Computed values

rutile germanium oxide (space group P42/mnm, #136), Cd substitutional on Ge (Cd_{Ge}), charge 0, spin 1, about D2h symmetry, nucleus: Ge with 6 O at 1.84 to 1.93 Å, 2.94 Å from the atom with the most spin, mean of 2 alike by PBEsol on HSE06 geometries (remark: not a gapped ground state in this method; the isotropic part lacks core polarization) => isotropic ⁷³Ge hyperfine constant 4.73 MHz, ⁷³Ge dipolar hyperfine constant T (A∥ = a_iso + 2T) -0.07 MHz